DFT results

PBEsol gives CoCuAl₂ (Fm3̄m) a lowest optical phonon frequency at Γ (imaginary shown as negative) of 158.4 cm-1, a λ of 0.339 and an electron mean free path λ (300 K) of 10.64 nm. HSE06 predicts that GeS₂ (P3₁21) (-1.5% biaxial strain in the (0001) plane) has a lowest optical phonon frequency at Γ (imaginary shown as negative) of 60.77 cm-1.